Calculations on the gas-phase protolysis Ir(EtCp)(CO)2 + HI → IrI(CO)2 + EtCpH (EtCpH: 1-ethylcyclopentadiene) with transition-state theory with Eckart tunneling on r2SCAN-D4//ωB97X-D3(BJ) (remark: the same calculation in ωB97M-V missed its lab check on rates) yield a log10 of the rate constant in cm³ molecule⁻¹ s⁻¹ (100 °C, high-pressure limit) of -24.2, a log10 of the rate constant in cm³ molecule⁻¹ s⁻¹ (200 °C, high-pressure limit) of -22.1, a log10 of the rate constant in cm³ molecule⁻¹ s⁻¹ (300 °C, high-pressure limit) of -20.6 and a log10 of the rate constant in cm³ molecule⁻¹ s⁻¹ (400 °C, high-pressure limit) of -19.6. Calculations on the gas-phase oxidative addition Mo(EtCp)2 + SiH4 → MoH(EtCp)2(SiH3) with transition-state theory with Eckart tunneling on r2SCAN-D4//ωB97X-D3(BJ) (remark: the same calculation in ωB97M-V missed its lab check on rates; spin-contaminated; needs a change of spin, so may be far slower; another path, which needs no crossing of spins, may set the rate; may be far slower at low pressure) yield a log10 of the rate constant in cm³ molecule⁻¹ s⁻¹ (100 °C, singlet path, high-pressure limit) of -19.3, a log10 of the rate constant in cm³ molecule⁻¹ s⁻¹ (200 °C, singlet path, high-pressure limit) of -18.1, a log10 of the rate constant in cm³ molecule⁻¹ s⁻¹ (300 °C, singlet path, high-pressure limit) of -17.2 and a log10 of the rate constant in cm³ molecule⁻¹ s⁻¹ (400 °C, singlet path, high-pressure limit) of -16.6. Calculations on the gas-phase ligand exchange Ta((CH3)3CN)(N(CH3)2)3 + SiH(CH3)3 → TaH((CH3)3CN)(N(CH3)2)2 + Si(CH3)3(N(CH3)2) with transition-state theory with Eckart tunneling on PBE0-D3(BJ)//ωB97X-D3(BJ) (remark: not checked against measurements) yield a log10 of the rate constant in cm³ molecule⁻¹ s⁻¹ (100 °C, high-pressure limit) of -23.4, a log10 of the rate constant in cm³ molecule⁻¹ s⁻¹ (200 °C, high-pressure limit) of -22.1, a log10 of the rate constant in cm³ molecule⁻¹ s⁻¹ (300 °C, high-pressure limit) of -21.1 and a log10 of the rate constant in cm³ molecule⁻¹ s⁻¹ (400 °C, high-pressure limit) of -20.4. Calculations on the gas-phase protolysis Ni(CH2CHCH2)Cp + (CH3)2NNH2 → Ni(CH3N(CH3)NH)Cp + CH3CHCH2 with transition-state theory with Eckart tunneling on r2SCAN-D4//ωB97X-D3(BJ) (remark: the same calculation in ωB97M-V missed its lab check on rates) yield a log10 of the rate constant in cm³ molecule⁻¹ s⁻¹ (100 °C, high-pressure limit) of -23.0, a log10 of the rate constant in cm³ molecule⁻¹ s⁻¹ (200 °C, high-pressure limit) of -21.6, a log10 of the rate constant in cm³ molecule⁻¹ s⁻¹ (300 °C, high-pressure limit) of -20.6 and a log10 of the rate constant in cm³ molecule⁻¹ s⁻¹ (400 °C, high-pressure limit) of -19.9. Calculations on the gas-phase reaction Ta(CH3)(OH)2Cl2 + H2O → Ta(OH)3Cl2 + CH4 with transition-state theory with Eckart tunneling on PW6B95-D3(BJ)//ωB97X-D3(BJ) (remark: the same calculation in ωB97M-V missed its lab check on rates) yield a log10 of the rate constant in cm³ molecule⁻¹ s⁻¹ (100 °C, high-pressure limit) of -16.7, a log10 of the rate constant in cm³ molecule⁻¹ s⁻¹ (200 °C, high-pressure limit) of -16.1, a log10 of the rate constant in cm³ molecule⁻¹ s⁻¹ (300 °C, high-pressure limit) of -15.7 and a log10 of the rate constant in cm³ molecule⁻¹ s⁻¹ (400 °C, high-pressure limit) of -15.3. Calculations on the gas-phase oxidative addition WCp2 + NH3 → WH(NH2)Cp2 with transition-state theory with Eckart tunneling on ωB97M-V//ωB97X-D3(BJ) (remark: this method missed its lab check on rates; needs a change of spin, so may be far slower; another path, which needs no crossing of spins, may set the rate; may be far slower at low pressure; strong spin-orbit coupling is left out) yield a log10 of the rate constant in cm³ molecule⁻¹ s⁻¹ (100 °C, singlet path, high-pressure limit) of -19.5, a log10 of the rate constant in cm³ molecule⁻¹ s⁻¹ (200 °C, singlet path, high-pressure limit) of -18.3, a log10 of the rate constant in cm³ molecule⁻¹ s⁻¹ (300 °C, singlet path, high-pressure limit) of -17.4 and a log10 of the rate constant in cm³ molecule⁻¹ s⁻¹ (400 °C, singlet path, high-pressure limit) of -16.8. Calculations on the gas-phase reaction MoCl5 + HBr → MoBrCl4 + HCl with transition-state theory with Eckart tunneling on PW6B95-D3(BJ)//ωB97X-D3(BJ) (remark: the same calculation in ωB97M-V missed its lab check on rates) yield a log10 of the rate constant in cm³ molecule⁻¹ s⁻¹ (100 °C, high-pressure limit) of -15.9, a log10 of the rate constant in cm³ molecule⁻¹ s⁻¹ (200 °C, high-pressure limit) of -15.4, a log10 of the rate constant in cm³ molecule⁻¹ s⁻¹ (300 °C, high-pressure limit) of -15.1 and a log10 of the rate constant in cm³ molecule⁻¹ s⁻¹ (400 °C, high-pressure limit) of -14.8. With transition-state theory with Eckart tunneling on ωB97M-V//ωB97X-D3(BJ), we obtain for the gas-phase silylation reaction Ta((CH3)3CN)(N(CH3)2)3 + SiH2Cl2 → Ta((CH3)3CN)(N(CH3)2)2(SiHCl2) + HN(CH3)2 (remark: not checked against measurements) a log10 of the rate constant in cm³ molecule⁻¹ s⁻¹ (100 °C, high-pressure limit) of -27.8, a log10 of the rate constant in cm³ molecule⁻¹ s⁻¹ (200 °C, high-pressure limit) of -25.2, a log10 of the rate constant in cm³ molecule⁻¹ s⁻¹ (300 °C, high-pressure limit) of -23.5 and a log10 of the rate constant in cm³ molecule⁻¹ s⁻¹ (400 °C, high-pressure limit) of -22.2. Calculations on the gas-phase ligand exchange Ir(cod)Cp + AlH3 → IrH(cod) + AlH2Cp (cod: 1,5-cyclooctadiene) with transition-state theory with Eckart tunneling on r2SCAN-D4//ωB97X-D3(BJ) (remark: not checked against measurements; in ωB97M-V at 300 °C it's limited by the products' separation, so only an upper bound; one step's saddle wasn't found in DFT) yield a log10 of the rate constant in cm³ molecule⁻¹ s⁻¹ (100 °C, high-pressure limit) of -25.0, a log10 of the rate constant in cm³ molecule⁻¹ s⁻¹ (200 °C, high-pressure limit) of -21.1, a log10 of the rate constant in cm³ molecule⁻¹ s⁻¹ (300 °C, high-pressure limit) of -18.6 and a log10 of the rate constant in cm³ molecule⁻¹ s⁻¹ (400 °C, high-pressure limit) of -16.8. Calculations on the gas-phase abstraction Pt(MeCp)(CH3)3 + CF3 → Pt(cyclo[C(CH2)CHCHCHCH])(CH3)3 + CHF3 with transition-state theory with Eckart tunneling on PBE0-D3(BJ)//ωB97X-D3(BJ) (remark: not checked against measurements) yield a log10 of the rate constant in cm³ molecule⁻¹ s⁻¹ (100 °C, high-pressure limit) of -16.1, a log10 of the rate constant in cm³ molecule⁻¹ s⁻¹ (200 °C, high-pressure limit) of -15.8, a log10 of the rate constant in cm³ molecule⁻¹ s⁻¹ (300 °C, high-pressure limit) of -15.6 and a log10 of the rate constant in cm³ molecule⁻¹ s⁻¹ (400 °C, high-pressure limit) of -15.4. With transition-state theory with Eckart tunneling on r2SCAN-D4//ωB97X-D3(BJ), we obtain for the gas-phase reaction Ru(EtCp)(dmpd) + Si(NH2)4 → Ru(EtCp)(NH2) + Si(NH2)3(CH(C(CH2)(CH3))2) (second reactant: a molecular model of an amino group; surface modeled: silicon nitride; dmpd: 2,4-dimethylpentadienyl) (remark: not checked against measurements; another of the model's groups binds in the highest saddle, which may lie too low) a log10 of the rate constant in cm³ molecule⁻¹ s⁻¹ (100 °C, high-pressure limit) of -48.4, a log10 of the rate constant in cm³ molecule⁻¹ s⁻¹ (200 °C, high-pressure limit) of -41.3, a log10 of the rate constant in cm³ molecule⁻¹ s⁻¹ (300 °C, high-pressure limit) of -37.0 and a log10 of the rate constant in cm³ molecule⁻¹ s⁻¹ (400 °C, high-pressure limit) of -34.0. With transition-state theory with Eckart tunneling on ωB97M-V//ωB97X-D3(BJ), we obtain for the gas-phase protolysis NbCp(CO)4 + HI → NbI(CO)4 + CpH (remark: this method missed its lab check on rates) a log10 of the rate constant in cm³ molecule⁻¹ s⁻¹ (100 °C, high-pressure limit) of -31.4, a log10 of the rate constant in cm³ molecule⁻¹ s⁻¹ (200 °C, high-pressure limit) of -27.8, a log10 of the rate constant in cm³ molecule⁻¹ s⁻¹ (300 °C, high-pressure limit) of -25.4 and a log10 of the rate constant in cm³ molecule⁻¹ s⁻¹ (400 °C, high-pressure limit) of -23.7. Calculations on the gas-phase protolysis SiH3N(CH3)2 + CH3C(O)OH → SiH2(N(CH3)2)(OC(CH3)(O)) + H2 with transition-state theory with Eckart tunneling on r2SCAN-D4//ωB97X-D3(BJ) (remark: the same calculation in ωB97M-V missed its lab check on rates) yield a log10 of the rate constant in cm³ molecule⁻¹ s⁻¹ (100 °C, high-pressure limit) of -23.3, a log10 of the rate constant in cm³ molecule⁻¹ s⁻¹ (200 °C, high-pressure limit) of -21.7, a log10 of the rate constant in cm³ molecule⁻¹ s⁻¹ (300 °C, high-pressure limit) of -20.7 and a log10 of the rate constant in cm³ molecule⁻¹ s⁻¹ (400 °C, high-pressure limit) of -19.9. With transition-state theory with Eckart tunneling on ωB97M-V//ωB97X-D3(BJ), we obtain for the gas-phase protolysis SiH(N(CH3)2)3 + HCOOH → Si(N(CH3)2)3(OCHO) + H2 (remark: this method missed its lab check on rates) a log10 of the rate constant in cm³ molecule⁻¹ s⁻¹ (100 °C, high-pressure limit) of -31.1, a log10 of the rate constant in cm³ molecule⁻¹ s⁻¹ (200 °C, high-pressure limit) of -27.8, a log10 of the rate constant in cm³ molecule⁻¹ s⁻¹ (300 °C, high-pressure limit) of -25.7 and a log10 of the rate constant in cm³ molecule⁻¹ s⁻¹ (400 °C, high-pressure limit) of -24.1. With transition-state theory with Eckart tunneling on CCSD(T)//ωB97X-D3(BJ), we obtain for the gas-phase reaction W(OH)3Cl2 + H2O → W(OH)4Cl + HCl (remark: the same calculation in ωB97M-V missed its lab check on rates; a structure keeps a stray imaginary mode; strong spin-orbit coupling is left out; its basis overbinds saddles with such heavy atoms, so the barrier is probably too low) a log10 of the rate constant in cm³ molecule⁻¹ s⁻¹ (100 °C, high-pressure limit) of -16.2, a log10 of the rate constant in cm³ molecule⁻¹ s⁻¹ (200 °C, high-pressure limit) of -15.6, a log10 of the rate constant in cm³ molecule⁻¹ s⁻¹ (300 °C, high-pressure limit) of -15.2 and a log10 of the rate constant in cm³ molecule⁻¹ s⁻¹ (400 °C, high-pressure limit) of -14.9. Calculations on the gas-phase ligand exchange PtH2(MeCp)(CH3) + SiH4 → PtH3(MeCp) + SiH3CH3 with transition-state theory with Eckart tunneling on ωB97M-V//ωB97X-D3(BJ) (remark: not checked against measurements; a far lower saddle may exist) yield a log10 of the rate constant in cm³ molecule⁻¹ s⁻¹ (100 °C, high-pressure limit) of -41.8, a log10 of the rate constant in cm³ molecule⁻¹ s⁻¹ (200 °C, high-pressure limit) of -35.9, a log10 of the rate constant in cm³ molecule⁻¹ s⁻¹ (300 °C, high-pressure limit) of -31.9 and a log10 of the rate constant in cm³ molecule⁻¹ s⁻¹ (400 °C, high-pressure limit) of -29.1. With transition-state theory with Eckart tunneling on PW6B95-D3(BJ)//ωB97X-D3(BJ), we obtain for the abstraction Si(OCH3)4(g) + O(g) → Si(OCH2)(OCH3)3(g) + OH(g) a log10 of the rate constant in cm³ molecule⁻¹ s⁻¹ (100 °C, high-pressure limit) of -11.2, a log10 of the rate constant in cm³ molecule⁻¹ s⁻¹ (200 °C, high-pressure limit) of -11.3, a log10 of the rate constant in cm³ molecule⁻¹ s⁻¹ (300 °C, high-pressure limit) of -11.3 and a log10 of the rate constant in cm³ molecule⁻¹ s⁻¹ (400 °C, high-pressure limit) of -11.3. Calculations on the gas-phase ligand exchange Ru(MeCp)2 + Al(CH3)3 → Ru(MeCp)(CH3) + Al(MeCp)(CH3)2 with transition-state theory with Eckart tunneling on PW6B95-D3(BJ)//ωB97X-D3(BJ) (remark: not checked against measurements; in ωB97M-V at 300 °C it's limited by the products' separation, so only an upper bound; one step's saddle wasn't found in DFT) yield a log10 of the rate constant in cm³ molecule⁻¹ s⁻¹ (100 °C, high-pressure limit) of -48.3, a log10 of the rate constant in cm³ molecule⁻¹ s⁻¹ (200 °C, high-pressure limit) of -39.6, a log10 of the rate constant in cm³ molecule⁻¹ s⁻¹ (300 °C, high-pressure limit) of -33.9 and a log10 of the rate constant in cm³ molecule⁻¹ s⁻¹ (400 °C, high-pressure limit) of -29.8. With transition-state theory with Eckart tunneling on CCSD(T)//ωB97X-D3(BJ), we obtain for the gas-phase reaction SiCl3NH2 + NH3 → SiCl2(NH2)2 + HCl (remark: the same calculation in ωB97M-V missed its lab check on rates) a log10 of the rate constant in cm³ molecule⁻¹ s⁻¹ (100 °C, high-pressure limit) of -20.1, a log10 of the rate constant in cm³ molecule⁻¹ s⁻¹ (200 °C, high-pressure limit) of -18.9, a log10 of the rate constant in cm³ molecule⁻¹ s⁻¹ (300 °C, high-pressure limit) of -18.0 and a log10 of the rate constant in cm³ molecule⁻¹ s⁻¹ (400 °C, high-pressure limit) of -17.4. With transition-state theory with Eckart tunneling on PBE0-D3(BJ)//ωB97X-D3(BJ), we obtain for the gas-phase reaction Ti(CH3)Cl3 + CH3OH → Ti(CH3O)Cl3 + CH4 (remark: the same calculation in ωB97M-V missed its lab check on rates) a log10 of the rate constant in cm³ molecule⁻¹ s⁻¹ (100 °C, high-pressure limit) of -18.0, a log10 of the rate constant in cm³ molecule⁻¹ s⁻¹ (200 °C, high-pressure limit) of -17.4, a log10 of the rate constant in cm³ molecule⁻¹ s⁻¹ (300 °C, high-pressure limit) of -16.9 and a log10 of the rate constant in cm³ molecule⁻¹ s⁻¹ (400 °C, high-pressure limit) of -16.5. Calculations on the gas-phase reaction GeCl2(NH2)2 + NH3 → GeCl(NH2)3 + HCl with transition-state theory with Eckart tunneling on PBE0-D3(BJ)//ωB97X-D3(BJ) (remark: the same calculation in ωB97M-V missed its lab check on rates) yield a log10 of the rate constant in cm³ molecule⁻¹ s⁻¹ (100 °C, high-pressure limit) of -17.6, a log10 of the rate constant in cm³ molecule⁻¹ s⁻¹ (200 °C, high-pressure limit) of -16.1, a log10 of the rate constant in cm³ molecule⁻¹ s⁻¹ (300 °C, high-pressure limit) of -15.5 and a log10 of the rate constant in cm³ molecule⁻¹ s⁻¹ (400 °C, high-pressure limit) of -15.2. Calculations on the gas-phase oxidative addition Pt(CH2CHCH2)2 + SiH4 → PtH(CH2CHCH2)2(SiH3) with transition-state theory with Eckart tunneling on r2SCAN-D4//ωB97X-D3(BJ) (remark: the same calculation in ωB97M-V missed its lab check on rates; may be far slower at low pressure) yield a log10 of the rate constant in cm³ molecule⁻¹ s⁻¹ (100 °C, high-pressure limit) of -17.7, a log10 of the rate constant in cm³ molecule⁻¹ s⁻¹ (200 °C, high-pressure limit) of -16.7, a log10 of the rate constant in cm³ molecule⁻¹ s⁻¹ (300 °C, high-pressure limit) of -16.0 and a log10 of the rate constant in cm³ molecule⁻¹ s⁻¹ (400 °C, high-pressure limit) of -15.4. Calculations on the ligand redistribution SnH3(CH3)(g) + AlH3(g) → SnH4(g) + AlH2(CH3)(g) with transition-state theory with Eckart tunneling on r2SCAN-D4//ωB97X-D3(BJ) (remark: not checked against measurements) yield a log10 of the rate constant in cm³ molecule⁻¹ s⁻¹ (100 °C, high-pressure limit) of -17.3, a log10 of the rate constant in cm³ molecule⁻¹ s⁻¹ (200 °C, high-pressure limit) of -16.4, a log10 of the rate constant in cm³ molecule⁻¹ s⁻¹ (300 °C, high-pressure limit) of -15.8 and a log10 of the rate constant in cm³ molecule⁻¹ s⁻¹ (400 °C, high-pressure limit) of -15.3. Calculations on the gas-phase addition Mo((CH3)3CN)2Cl2 + BH3 → MoH(BH2NC(CH3)3)((CH3)3CN)Cl2 with transition-state theory with Eckart tunneling on ωB97M-V//ωB97X-D3(BJ) (remark: not checked against measurements; in ωB97M-V at 300 °C it's limited by collisions, so only an upper bound; overstated, as the saddle lies below the reactants; may be far slower at low pressure) yield a log10 of the rate constant in cm³ molecule⁻¹ s⁻¹ (100 °C, high-pressure limit) of -9.2, a log10 of the rate constant in cm³ molecule⁻¹ s⁻¹ (200 °C, high-pressure limit) of -9.2, a log10 of the rate constant in cm³ molecule⁻¹ s⁻¹ (300 °C, high-pressure limit) of -9.1 and a log10 of the rate constant in cm³ molecule⁻¹ s⁻¹ (400 °C, high-pressure limit) of -9.1. With transition-state theory with Eckart tunneling on ωB97M-V//ωB97X-D3(BJ), we obtain for the protolysis reaction NbBr5(g) + (CH3)3CNH2(g) → Nb((CH3)3CNH)Br4(g) + HBr(g) (remark: this method missed its lab check on rates) a log10 of the rate constant in cm³ molecule⁻¹ s⁻¹ (100 °C, high-pressure limit) of -20.5, a log10 of the rate constant in cm³ molecule⁻¹ s⁻¹ (200 °C, high-pressure limit) of -19.5, a log10 of the rate constant in cm³ molecule⁻¹ s⁻¹ (300 °C, high-pressure limit) of -18.8 and a log10 of the rate constant in cm³ molecule⁻¹ s⁻¹ (400 °C, high-pressure limit) of -18.3. With transition-state theory with Eckart tunneling on ωB97M-V//ωB97X-D3(BJ), we obtain for the gas-phase abstraction Ru(EtCp)(dmpd) + F → Ru(cyclo[C(CHCH3)CHCHCHCH])(dmpd) + HF (dmpd: 2,4-dimethylpentadienyl) (remark: not checked against measurements; in ωB97M-V at 300 °C it's limited by collisions, so only an upper bound; overstated, as the saddle lies below the reactants) a log10 of the rate constant in cm³ molecule⁻¹ s⁻¹ (100 °C, high-pressure limit) of -9.3, a log10 of the rate constant in cm³ molecule⁻¹ s⁻¹ (200 °C, high-pressure limit) of -9.2, a log10 of the rate constant in cm³ molecule⁻¹ s⁻¹ (300 °C, high-pressure limit) of -9.2 and a log10 of the rate constant in cm³ molecule⁻¹ s⁻¹ (400 °C, high-pressure limit) of -9.2. With transition-state theory with Eckart tunneling on PW6B95-D3(BJ)//ωB97X-D3(BJ), we obtain for the gas-phase protolysis MoHCp2F + HF → MoCp2F2 + H2 (remark: the same calculation in ωB97M-V missed its lab check on rates) a log10 of the rate constant in cm³ molecule⁻¹ s⁻¹ (100 °C, high-pressure limit) of -35.9, a log10 of the rate constant in cm³ molecule⁻¹ s⁻¹ (200 °C, high-pressure limit) of -30.9, a log10 of the rate constant in cm³ molecule⁻¹ s⁻¹ (300 °C, high-pressure limit) of -27.7 and a log10 of the rate constant in cm³ molecule⁻¹ s⁻¹ (400 °C, high-pressure limit) of -25.4. With transition-state theory with Eckart tunneling on PBE0-D3(BJ)//ωB97X-D3(BJ), we obtain for the ligand redistribution BBr3(g) + SiCl(CH3)3(g) → BBr2Cl(g) + SiBr(CH3)3(g) (remark: not checked against measurements) a log10 of the rate constant in cm³ molecule⁻¹ s⁻¹ (100 °C, high-pressure limit) of -28.4, a log10 of the rate constant in cm³ molecule⁻¹ s⁻¹ (200 °C, high-pressure limit) of -25.6, a log10 of the rate constant in cm³ molecule⁻¹ s⁻¹ (300 °C, high-pressure limit) of -23.8 and a log10 of the rate constant in cm³ molecule⁻¹ s⁻¹ (400 °C, high-pressure limit) of -22.4. With transition-state theory with Eckart tunneling on PW6B95-D3(BJ)//ωB97X-D3(BJ), we obtain for the gas-phase silylation W(CH3)6 + SiH4 → W(SiH3)(CH3)5 + CH4 (remark: not checked against measurements) a log10 of the rate constant in cm³ molecule⁻¹ s⁻¹ (100 °C, high-pressure limit) of -21.8, a log10 of the rate constant in cm³ molecule⁻¹ s⁻¹ (200 °C, high-pressure limit) of -20.3, a log10 of the rate constant in cm³ molecule⁻¹ s⁻¹ (300 °C, high-pressure limit) of -19.2 and a log10 of the rate constant in cm³ molecule⁻¹ s⁻¹ (400 °C, high-pressure limit) of -18.4. Calculations on the ligand redistribution WH(CH3)5(g) + AlH3(g) → WH2(CH3)4(g) + AlH2(CH3)(g) with transition-state theory with Eckart tunneling on r2SCAN-D4//ωB97X-D3(BJ) (remark: not checked against measurements; in ωB97M-V at 300 °C it's limited by collisions, so only an upper bound; overstated, as the saddle lies below the reactants; the pair may be trapped as a complex) yield a log10 of the rate constant in cm³ molecule⁻¹ s⁻¹ (100 °C, high-pressure limit) of -9.4, a log10 of the rate constant in cm³ molecule⁻¹ s⁻¹ (200 °C, high-pressure limit) of -9.3, a log10 of the rate constant in cm³ molecule⁻¹ s⁻¹ (300 °C, high-pressure limit) of -9.3 and a log10 of the rate constant in cm³ molecule⁻¹ s⁻¹ (400 °C, high-pressure limit) of -9.2. With transition-state theory with Eckart tunneling on PW6B95-D3(BJ)//ωB97X-D3(BJ), we obtain for the Si(CH3)3 + GeH3Cl abstraction channel of the gas-phase SiCl(CH3)3 + GeH3 reaction a log10 of the rate constant in cm³ molecule⁻¹ s⁻¹ (100 °C, high-pressure limit) of -27.9, a log10 of the rate constant in cm³ molecule⁻¹ s⁻¹ (200 °C, high-pressure limit) of -24.8, a log10 of the rate constant in cm³ molecule⁻¹ s⁻¹ (300 °C, high-pressure limit) of -22.8 and a log10 of the rate constant in cm³ molecule⁻¹ s⁻¹ (400 °C, high-pressure limit) of -21.4. Calculations on the gas-phase abstraction SiBr4 + GeH3 → SiBr3 + GeH3Br with transition-state theory with Eckart tunneling on r2SCAN-D4//ωB97X-D3(BJ) yield a log10 of the rate constant in cm³ molecule⁻¹ s⁻¹ (100 °C, high-pressure limit) of -16.0, a log10 of the rate constant in cm³ molecule⁻¹ s⁻¹ (200 °C, high-pressure limit) of -15.4, a log10 of the rate constant in cm³ molecule⁻¹ s⁻¹ (300 °C, high-pressure limit) of -15.0 and a log10 of the rate constant in cm³ molecule⁻¹ s⁻¹ (400 °C, high-pressure limit) of -14.7.